At the r2SCAN-L level, Na substituting for Ca in CaPt4Si2 in P42/mnm (1 in 4) shows an energy of substitution of 1.5 eV.

At the MACE-MPA-0 (machine-learned potential) level, rhombohedral IrCo₃Ni in R3m shows an average volume per atom of 12 Å^3/atom.

According to vdW-DF3-opt1, a B dopant on a C site (B_C) in Ti₂GaC MAX phase (1 in 8) has a DOS within ~0.4 eV of E_F of 0.422 states/eV per atom.

At the PBEsol+DMFT level, a Ga dopant on a Ni site (Ga_Ni) in wolframite-type nickel molybdate in P2/c (1 in 4) (remark: not the ground state) shows a maximum long-time d-shell magnetic moment in the paramagnetic phase of 1.813 Bohr magnetons and a highest instantaneous on-site magnetic moment of the d electrons of 1.875 Bohr magnetons.

At the r²SCAN level, Al2B3P4As in R3m shows a hole eff. mass (directional harmonic avg.) of 0.394 m_e.

At the PBEsol level, trigonal MgBeZnTe₃ in P3m1 shows an enthalpy of formation of -0.5 eV per atom.

At the LDA level, a (10-10)-oriented hexagonal PtAg₅ surface in P-62m (17.0 Å film) shows a work function φ of 4.5 eV.

According to r²SCAN, a neutral Cu-on-Ti antisite defect (Cu_Ti) in tetragonal TiAgCuAl in P4mm (32-atom cell) has an average nearest-neighbor outward relaxation at the defect site of -0.024 Å and a largest displacement of a host atom of 0.075 Å.

According to PET-OMat-S (machine-learned potential), rhombohedral Ga₄Al₃N₇ in R3m has a G_VRH of 113.8 GPa, a polycrystalline Young's modulus (Hill) of 281.1 GPa, a c11 of 358.0 GPa, a c12 of 101.9 GPa, a c13 of 70.69 GPa and a c33 of 389.9 GPa.

According to rVV10, a two-dimensional structure of monoclinic CuRuBr₆ in C2/m (1 layer) has a conduction band minimum below the vacuum level of 6.2 eV.

At the PBEsol level, a Se dopant on a Br site (Se_Br) in a sheet of CdMn₂Br₆ (1 in 24) shows an energy of substitution of 1.5 eV.

At the PBEsol level, neutral H in an interstitial position (Hᵢ) in orthorhombic Sr₅Sn₃ in Fmmm (32-atom cell, Sn-rich) shows a formation energy E_f of -0.7 eV.

According to M06-SX, a neutral vacancy on the Se sublattice (V_Se) (next to 1 Cd and 3 Mg) in trigonal Mg₂Cd₄S₃Se₃ in P3m1 (48-atom cell) has a theoretical largest energy gap near the Fermi level of 1.879 eV and a theoretical gap between the highest occupied and lowest unoccupied levels of 1.879 eV.

At the HSE06 level, neutral B in an interstitial position (Bᵢ) in tetragonal Pt₅Pd in P4/mmm (24-atom cell, Pt-rich) (remark: doubtful: it includes the strain energy of another functional's geometry) shows a formation energy E_f of -1.0 eV.

At the r²SCAN level, a neutral vacancy on the O sublattice (V_O) (next to 1 Mg, 2 Rh and 1 Zn) in rhombohedral MgRh₃Zn₂O₈ in R-3m (28-atom cell) shows a DOS within ~0.4 eV of E_F of 0.475 states/eV per atom.

According to r2SCAN+rVV10, a Co dopant on a Ta site (Co_Ta) in orthorhombic lanthanum tantalate in Cmc2₁ (1 in 4) (remark: doubtful: it includes the strain energy of another functional's geometry) has an energy of substitution of 9.2 eV.